First-principles data

Y-Sc-Ag compound Y3ScAg2 (No. 123), (101) surface, 13.6 Å slab by LDA (remark: doubtful: it includes the strain energy of another functional's geometry) => surface energy 1.33 J/m²